First-principles data

crystal & space group & case & method & remark & result \\
\hline
InBiS2 & C2/m & - & vdW-DF3-opt1 & - & density of states within about 0.2 eV of the Fermi energy 0.151 states/eV per atom \\
Ta2VFe3 & R-3m & spins parallel & PBEsol+SOC & - & density of states within about 0.2 eV of the Fermi energy 1.299 states/eV per atom; largest local spin magnetic moment μ$_{spin}$ 0.750 μB; highest atom-resolved orbital moment m$_{L}$ in absolute value 0.068 μB \\
ordered Hf$_{1.5}$Zr$_{0.5}$NTe & P3m1, no. 156 & - & LDA & - & density of states within about 0.2 eV of the Fermi energy 0.411 states/eV per atom \\
Au$_{3}$CoTi$_{4}$ & P4/mmm, no. 123 & - & v2-sregTM & - & density of states within about 0.2 eV of the Fermi energy 0.940 states/eV per atom; spin polarisation of the electronic states near the Fermi level 28.82 %; largest local spin magnetic moment μ$_{spin}$ 1.261 μB \\
CrFeV$_{2}$ & Fm$\bar{3}$m, no. 225 & - & r2SCAN & - & density of states within about 0.2 eV of the Fermi energy 0.334 states/eV per atom; mean Fermi speed 3.466 10⁵ m/s \\
Co$_{3}$Mn$_{2}$NiPt$_{2}$ & I$\bar{4}$m2, no. 119 & - & HSE12 & - & density of states within about 0.2 eV of the Fermi energy 0.296 states/eV per atom; spin polarisation of the electronic states near the Fermi level -42.08 %; largest local spin magnetic moment μ$_{spin}$ 4.027 μB \\
Ag$_{3}$BiSe$_{4}$ & I$\bar{4}$2m, no. 121 & -1.2% biaxial strain in the (001) plane & HSE06 & - & density of states within about 0.2 eV of the Fermi energy 0.208 states/eV per atom \\
V2Pt3 & Immm & +3% biaxial strain in the (100) plane & r2SCAN & - & density of states within about 0.2 eV of the Fermi energy 0.802 states/eV per atom; total energy per atom referenced to zero strain 41.16 meV/atom; mean in-plane stress σ$_{∥}$ (positive = tensile) 14.59 GPa \\
CaF$_{6}$Tc & R$\bar{3}$, no. 148 & -1% biaxial strain in the (0001) plane & LDA & doubtful: the average over energy may be far from the value at the Fermi level itself, and can even change the other way & density of states within about 0.2 eV of the Fermi energy 1.859 states/eV per atom \\
RbSnTe$_{2}$ & I4/mcm, no. 140 & - & MS1 & - & density of states within about 0.2 eV of the Fermi energy 0.329 states/eV per atom \\
AuBiS & P1, no. 1 & on the lattice of CuBiS & r2SCAN & - & density of states within about 0.2 eV of the Fermi energy 0.032 states/eV per atom \\
C$_{2}$La$_{2}$Mg & I4/mmm, no. 139 & - & AM05 & - & density of states within about 0.2 eV of the Fermi energy 0.808 states/eV per atom \\
URhGa5 & P4/mmm, #123 & +1.6% uniaxial strain along [100] & r²SCAN+SOC & - & density of states within about 0.2 eV of the Fermi energy 0.660 states/eV per atom \\
As$_{3}$Ga$_{5}$N$_{2}$ & R3m, no. 160 & on the lattice of Ga5N2P3 & r2SCAN & - & density of states within about 0.2 eV of the Fermi energy 0.056 states/eV per atom \\
N$_{3}$Ti$_{4}$ & I4/mmm, no. 139 & at 7.5 GPa & PBEsol & - & density of states within about 0.2 eV of the Fermi energy 0.518 states/eV per atom \\
InRu$_{2}$Y$_{3}$ & P4/mmm, no. 123 & +2% uniaxial strain along [100], other dimensions held & r2SCAN & - & density of states within about 0.2 eV of the Fermi energy 0.511 states/eV per atom; total energy per atom referenced to zero strain 4.238 meV/atom; uniaxial tensile stress (negative in compression) 3.067 GPa \\
Zr4FeAl2O & P-3m1 & on the lattice of Ti4FeAl2O & r2SCAN & - & density of states within about 0.2 eV of the Fermi energy 0.662 states/eV per atom \\
CuGe & Immm, no. 71 & - & HSE06 & - & density of states within about 0.2 eV of the Fermi energy 0.240 states/eV per atom; mean Fermi speed 10.56 10⁵ m/s \\
Cd2SeTe & P4/nmm & +1.5% uniaxial strain along [100] & r2SCAN & - & density of states within about 0.2 eV of the Fermi energy 0.230 states/eV per atom; total energy per atom referenced to zero strain 1.016 meV/atom; uniaxial tensile stress (negative in compression) 0.916 GPa \\
AlHf$_{3}$ & Pm$\bar{3}$n, no. 223 & on the lattice of Nb3Al & r2SCAN & - & density of states within about 0.2 eV of the Fermi energy 0.926 states/eV per atom; G$_{Hill}$ 80.71 GPa; isotropic Young's modulus in the Voigt–Reuss–Hill (VRH) scheme 212.2 GPa; elastic modulus C$_{11}$ 337.8 GPa; elastic modulus C$_{12}$ 117.4 GPa; elastic modulus C$_{44}$ 65.40 GPa \\
CGeTi$_{2}$ MAX phase & - & - & vdW-DF-cx & - & density of states within about 0.2 eV of the Fermi energy 0.402 states/eV per atom \\
In2Te & Cmcm & at 2 GPa & HLE17 & - & density of states within about 0.2 eV of the Fermi energy 0.337 states/eV per atom \\
Pt5Ni2 & I4/mmm & +1.5% uniaxial strain along [110], other dimensions held & PBEsol & - & density of states within about 0.2 eV of the Fermi energy 1.758 states/eV per atom; spin polarisation of the electronic states near the Fermi level -16.23 %; largest local spin magnetic moment μ$_{spin}$ 0.626 μB; total energy per atom referenced to zero strain 3.559 meV/atom; uniaxial tensile stress (negative in compression) 5.220 GPa \\
Au$_{4}$Ni & I4/mmm, no. 139 & - & HSE06 & - & density of states within about 0.2 eV of the Fermi energy 0.295 states/eV per atom \\